First-principles data

| crystal | symmetry | system | theory | result |
|---|---|---|---|---|
| AlIn2Sb3 | Imm2 | +1% uniaxial strain along [100] | PBEsol | atomic volume 25.9 Å³ per atom |
| CuFeBr2I2 | C2 | - | r2SCAN | formation enthalpy -0.62 eV/atom |
| Co7Al | Fm-3m | - | PBEsol | a 7.001 angstrom; density ρ 8.508 g/cm³; mean nearest-neighbor separation 2.475 angstrom |
| BeHg2Te4Zn | R3m | - | PBEsol | formation enthalpy -0.19 eV/atom |